First-principles data

Task: estimate the DFT (PBE) result for a neutral germanium-site vacancy (V_Ge) in Si₄Ge₃C (P-43m) (periodic cell with 32 atoms).
Answer: average outward relaxation of the first-neighbor shell around the defect -0.422 Å and displacement d_max of the most displaced host atom 0.474 Å

Q: What does DFT (PBE) give for a neutral C-on-Si antisite (site 2 of 2) in SnSi2C3 (P3m1) (24-atom cell)?
A: The average outward relaxation of the first-neighbor shell around the defect is -0.178 Å and the displacement d_max of the most displaced host atom is 0.221 Å.

Task: estimate the r2SCAN meta-GGA result for a neutral Si vacancy (next to 1 Ge, 1 Si and 4 Ti) in HfTiSi3Ge (Cm) (24-atom cell).
Answer: average outward relaxation of the first-neighbor shell around the defect -0.054 Å and displacement d_max of the most displaced host atom 0.336 Å

Q: What does PBE+D3(BJ) give for a neutral selenium-on-sulfur antisite defect (Se_S) (site 1 of 6) in Mo₃TaS₆Se₂ (P3m1) (periodic cell with 36 atoms)?
A: The average outward relaxation of the first-neighbor shell around the defect is 0.044 Å and the displacement d_max of the most displaced host atom is 0.049 Å.

Task: estimate the DFT (PBE) result for a neutral strontium-site vacancy (V_Sr) (4-fold site) in Sr₅Si₃ (Fmmm) (periodic cell with 32 atoms).
Answer: average outward relaxation of the first-neighbor shell around the defect 0.138 Å and displacement d_max of the most displaced host atom 0.243 Å

Task: estimate the PBE+D3(BJ) result for a neutral selenium-site vacancy (V_Se) (site 2 of 3) in W₄S₅Se₃ (P3m1) (periodic cell with 36 atoms).
Answer: average outward relaxation of the first-neighbor shell around the defect -0.058 Å and displacement d_max of the most displaced host atom 0.067 Å

Task: estimate the PBE+D3(BJ) result for a neutral selenium-site vacancy (v_Se) (next to 3 Mo) in MoVS₂Se₂ (P3m1) (periodic cell with 24 atoms).
Answer: average outward relaxation of the first-neighbor shell around the defect -0.047 Å and displacement d_max of the most displaced host atom 0.050 Å

Q: What does DFT-LDA give for a neutral molybdenum-site vacancy (V_Mo) in Zr₂NbMoN₄ (Pmm2) (periodic cell with 32 atoms)?
A: The average outward relaxation of the first-neighbor shell around the defect is 0.145 Å and the displacement d_max of the most displaced host atom is 0.191 Å.

Q: What does DFT (PBEsol) give for a neutral gallium-on-phosphorus antisite defect (Ga_P) (site 2 of 4) in In₅Ga₂P₇ (Cm) (periodic cell with 28 atoms)?
A: The average outward relaxation of the first-neighbor shell around the defect is 0.061 Å and the displacement d_max of the most displaced host atom is 0.141 Å.

Task: estimate the DFT (PBEsol) result for a neutral Ge-on-Hf antisite in HfNiGe (I-4m2) (under +2% of biaxial strain in the (001) plane (on the ordered crystal's own axes), 24-atom cell).
Answer: average outward relaxation of the first-neighbor shell around the defect -0.022 Å and displacement d_max of the most displaced host atom 0.083 Å

Q: What does DFT (PBE) give for a neutral nitrogen-site vacancy (V_N) (site 3 of 8) in SiGe₅N₈ (Pm) (periodic cell with 28 atoms)?
A: The average outward relaxation of the first-neighbor shell around the defect is -0.107 Å and the displacement d_max of the most displaced host atom is 0.141 Å.

Q: What does DFT (PBEsol) give for a neutral aluminum-on-copper antisite defect (Al_Cu) in CoCuAl₄ (P4/mmm) (periodic cell with 24 atoms)?
A: The average outward relaxation of the first-neighbor shell around the defect is 0.029 Å and the displacement d_max of the most displaced host atom is 0.097 Å.

Q: What does DFT (PBEsol) give for a neutral scandium-site vacancy (V_Sc) in Y₃Sc₂InN₆ (P2/m) (periodic cell with 24 atoms)?
A: The average outward relaxation of the first-neighbor shell around the defect is 0.198 Å and the displacement d_max of the most displaced host atom is 0.246 Å.

Q: What does DFT (PBE) give for a neutral Al vacancy (next to 4 As) in Al2AsSb (P-4m2) (32-atom cell)?
A: The average outward relaxation of the first-neighbor shell around the defect is -0.054 Å and the displacement d_max of the most displaced host atom is 0.086 Å.

Q: What does r2SCAN meta-GGA give for a neutral As vacancy (site 3 of 6) in In5AlAs6 (P1) (36-atom cell)?
A: The average outward relaxation of the first-neighbor shell around the defect is -0.123 Å and the displacement d_max of the most displaced host atom is 0.941 Å.

Task: estimate the DFT (PBEsol) result for a neutral C vacancy (site 4 of 5) in SnSi4C5 (R3m) (40-atom cell).
Answer: average outward relaxation of the first-neighbor shell around the defect -0.063 Å and displacement d_max of the most displaced host atom 0.119 Å

Task: estimate the PBE+D3(BJ) result for a neutral molybdenum-site vacancy (V_Mo) in MoNbS₄ (P-6m2) (periodic cell with 24 atoms).
Answer: average outward relaxation of the first-neighbor shell around the defect 0.041 Å and displacement d_max of the most displaced host atom 0.058 Å

Task: estimate the r2SCAN meta-GGA result for a neutral oxygen-site vacancy (V_O) (next to 1 Fe and 1 Nb) in barium ferroniobate (Ba₂FeNbO₆) (P4/mmm) (periodic cell with 30 atoms) (remark: not the ground state).
Answer: average outward relaxation of the first-neighbor shell around the defect 0.009 Å and displacement d_max of the most displaced host atom 0.158 Å

Task: estimate the DFT (PBEsol) result for a neutral cobalt-site vacancy (V_Co) in PtCoO₂ delafossite (periodic cell with 28 atoms).
Answer: average outward relaxation of the first-neighbor shell around the defect 0.081 Å and displacement d_max of the most displaced host atom 0.084 Å

Q: What does DFT (PBEsol) give for a neutral arsenic-on-copper antisite defect (As_Cu) in SrCu₂As₂ (I4/mmm) (periodic cell with 25 atoms)?
A: The average outward relaxation of the first-neighbor shell around the defect is 0.170 Å and the displacement d_max of the most displaced host atom is 0.228 Å.

Q: What does DFT (PBE) give for a neutral As vacancy (next to 1 Al and 3 In) in In2AlPAs2 (P3m1) (24-atom cell)?
A: The average outward relaxation of the first-neighbor shell around the defect is -0.192 Å and the displacement d_max of the most displaced host atom is 0.348 Å.

Q: What does DFT (PBEsol) give for a neutral arsenic-site vacancy (V_As) (next to 4 Al) in GaAl₂PAs₂ (P3m1) (periodic cell with 24 atoms)?
A: The average outward relaxation of the first-neighbor shell around the defect is -0.221 Å and the displacement d_max of the most displaced host atom is 0.310 Å.

Task: estimate the r2SCAN meta-GGA result for a neutral aluminum-site vacancy (V_Al) (site 2 of 2) in In₃Al₂P₂As₃ (Cm) (periodic cell with 30 atoms).
Answer: average outward relaxation of the first-neighbor shell around the defect -0.060 Å and displacement d_max of the most displaced host atom 0.291 Å

Q: What does PBE+D3(BJ) give for a neutral tungsten-site vacancy (V_W) (site 3 of 3) in W₃MoS₈ (Pmm2) (periodic cell with 24 atoms)?
A: The average outward relaxation of the first-neighbor shell around the defect is 0.000 Å and the displacement d_max of the most displaced host atom is 0.079 Å.